Calculated properties

1. Zr$_{4}$Ti$_{2}$TaBi [Amm2]: r2SCAN average DOS within approximately ±0.2 eV of the Fermi level 1.131 states/eV per atom
2. SmMn2Ga2 [I4/mmm]: PBEsol (remark: not the ground state) average DOS within approximately ±0.2 eV of the Fermi level 2.566 states/eV per atom, spin polarization P close to the Fermi level 47.93 %, largest local spin magnetic moment μ$_{spin}$ 5.386 μ_B
3. Cr$_{2}$B [I4/mcm], uniaxial [001] strain of +1%: PBEsol average DOS within approximately ±0.2 eV of the Fermi level 0.857 states/eV per atom, ΔE vs. the undeformed cell 1.099 meV/atom, longitudinal stress in uniaxial tension (+) or compression (−) 4.077 GPa
4. Mn$_{5}$ZnGa$_{4}$ [P4/mmm]: SOGGA11 average DOS within approximately ±0.2 eV of the Fermi level 0.560 states/eV per atom, spin polarization P close to the Fermi level -23.98 %, largest local spin magnetic moment μ$_{spin}$ 2.409 μ_B
5. ScZr$_{2}$Au$_{3}$Al$_{3}$ [Amm2]: HISS+SOC average DOS within approximately ±0.2 eV of the Fermi level 0.262 states/eV per atom
6. Ru$_{2}$Hf$_{2}$C$_{3}$ [C2/m]: PBEsol average DOS within approximately ±0.2 eV of the Fermi level 0.509 states/eV per atom
7. Sn4GeSiC2 [Pm], +1.5% uniaxial strain along [100]: rMS-RPBEl average DOS within approximately ±0.2 eV of the Fermi level 0.210 states/eV per atom
8. InBN2 [P-6m2], on the lattice of GaBN2: rev-vdW-DF2 average DOS within approximately ±0.2 eV of the Fermi level 0.202 states/eV per atom, mean Fermi speed 3.990 10⁵ m/s
9. ZrNi$_{2}$In$_{5}$ [I4/mmm], ε$_{biax}$ = +1.5% in the (001) plane: AM05 average DOS within approximately ±0.2 eV of the Fermi level 0.382 states/eV per atom, ΔE vs. the undeformed cell 4.507 meV/atom, direction-averaged in-plane stress σ$_{ip}$ (positive for tension) 2.297 GPa
10. MoNiCuAl [P4mm], -2% biaxial strain in the (100) plane: PBEsol average DOS within approximately ±0.2 eV of the Fermi level 0.512 states/eV per atom, mean Fermi speed 4.599 10⁵ m/s, ΔE vs. the undeformed cell 8.826 meV/atom, direction-averaged in-plane stress σ$_{ip}$ (positive for tension) -5.303 GPa
11. ZrSe [P63/mmc]: PBEsol average DOS within approximately ±0.2 eV of the Fermi level 0.360 states/eV per atom, mean Fermi speed 3.795 10⁵ m/s, Hill-averaged shear modulus G$_{H}$ 80.92 GPa, VRH Young's modulus 201.2 GPa, elastic constant C$_{11}$ 184.2 GPa, elastic constant C$_{12}$ 91.37 GPa
12. CoO₆WY₂ [R-3, no. 148], spins ferromagnetic: LDA average DOS within approximately ±0.2 eV of the Fermi level 0.428 states/eV per atom, spin polarization P close to the Fermi level 2.91 %, largest local spin magnetic moment μ$_{spin}$ 1.950 μ_B
13. Zr$_{4}$SiN$_{5}$ [R$\bar{3}$m], at 6 GPa: PBEsol average DOS within approximately ±0.2 eV of the Fermi level 0.333 states/eV per atom
14. ZnSnBi$_{2}$ [Pmmn], uniaxial [001] strain of +2%: MGGAC average DOS within approximately ±0.2 eV of the Fermi level 0.450 states/eV per atom
15. MoW$_{2}$Se$_{3}$Te$_{3}$ [P3m1]: r2SCAN average DOS within approximately ±0.2 eV of the Fermi level 0.338 states/eV per atom
16. La$_{2}$InO$_{2}$ [I4/mmm], lattice fixed to that of La$_{2}$BiO$_{2}$: r2SCAN average DOS within approximately ±0.2 eV of the Fermi level 0.979 states/eV per atom